First-principles data

Formula & Space group & Case & Theory & Remark & Formation energy [eV/atom] \\
\hline
ZnRuZr$_{2}$ & P4/mmm, No. 123 & - & PET-MAD-S 1.6 (machine-learned potential) & - & -0.45 \\
PtSn$_{2}$Se$_{6}$ & P-31m, No. 162 & - & LDA & doubtful: it includes the strain energy of another functional's geometry & -0.38 \\
SnIn$_{2}$Se$_{3}$ & P2$_{1}$/m, No. 11 & - & WC & doubtful: it includes the strain energy of another functional's geometry & -0.37 \\
HfSbTe & Immm, No. 71 & - & HSE06 & doubtful: it includes the strain energy of another functional's geometry & -0.78 \\
Ag5Se2S & Imm2 & - & PET-OMAD-S (machine-learned potential) & - & 0.01 \\
SnBaO$_{2}$ & Pmmn, No. 59 & - & PBEsol+D3(BJ) & doubtful: it includes the strain energy of another functional's geometry & -2.00 \\
Ga$_{3}$AlNPAs$_{2}$ & Cm, No. 8 & - & rSCAN & doubtful: it includes the strain energy of another functional's geometry & -0.48 \\
RbO$_{4}$Br & Pnma, No. 62 & - & SCAN & doubtful: it includes the strain energy of another functional's geometry & -0.51 \\
Sc4Ru8Ga2AlIn & I4/mmm & - & PET-MAD-S 1.6 (machine-learned potential) & - & -0.50 \\
Hf5CuZn4 & P4/mmm & - & r²SCAN+SOC & doubtful: it includes the strain energy of another functional's geometry & -0.20 \\
InGa3Al2N6 & P31m & - & LDA & doubtful: it includes the strain energy of another functional's geometry & -1.01 \\
SnRu$_{2}$U$_{2}$ & P4/mbm, No. 127 & - & PBEsol+SOC & doubtful: it includes the strain energy of another functional's geometry & -0.31 \\
Sn$_{5}$Se$_{6}$ & C2/m, No. 12 & - & HSE06 & - & -0.36 \\
PtHf$_{2}$Se$_{3}$Te$_{3}$ & Cm, No. 8 & free-standing 2D crystal, 1 layer & LDA & doubtful: it includes the strain energy of another functional's geometry & -0.72 \\
Ga$_{3}$RhSr & I4mm, No. 107 & - & rev-vdW-DF2 & doubtful: it includes the strain energy of another functional's geometry & -0.54 \\
Nb$_{3}$TaO$_{8}$F$_{4}$ & Pmm2, No. 25 & - & SevenNet-0 (machine-learned potential) & - & -2.80 \\
LaYLu2O6 & Pmn21 & - & PBEsol & - & -3.58 \\
Sn$_{2}$CaS$_{5}$ & Pmmn, No. 59 & - & rVV10 & - & -0.87 \\
Hg$_{3}$ZnS$_{2}$Se$_{2}$ & C2, No. 5 & - & MACE-MPA-0 (machine-learned potential) & - & -0.31 \\
CuScLu$_{2}$O$_{6}$ & P-1, No. 2 & - & HSE06 & - & -2.90 \\
Ca6Sc2N2Bi3Sb & C2 & - & PET-OMat-S (machine-learned potential) & - & -1.08 \\
Au$_{2}$BaSiSe$_{4}$ & I222, No. 23 & - & HSE06 & - & -0.86 \\
TlCsO$_{2}$ & R-3m, No. 166 & - & r2SCAN & - & -1.08 \\
Fe$_{2}$RuBa$_{3}$O$_{9}$ & P-3m1, No. 164 & - & r²SCAN+rVV10 & - & -2.25 \\
Pd$_{9}$TaSb$_{2}$ & P4/mmm, No. 123 & - & HSE06 & - & -0.57 \\
GaAl$_{3}$P$_{2}$As$_{2}$ & P-1, No. 2 & - & HSE06 & - & -0.36 \\
Mg15Rh3Cu2Hg & C2/m & - & LDA & doubtful: it includes the strain energy of another functional's geometry & -0.16 \\
CuIr$_{2}$Sr$_{2}$Si$_{3}$ & Amm2, No. 38 & - & PET-OMat-S (machine-learned potential) & - & -0.66 \\
Fr2ScAgCl6 & Fm-3m & - & r2SCAN & - & -2.07 \\
Ga$_{3}$Ni$_{12}$V & P4/mmm, No. 123 & - & PBEsol & - & -0.33 \\
Al$_{3}$Ti$_{2}$ & I4/mmm, No. 139 & - & PET-OMAD-S (machine-learned potential) & - & -0.16 \\
Ni$_{3}$Ti$_{3}$GeSi$_{2}$ & P-62m, No. 189 & - & PBEsol & - & -0.82 \\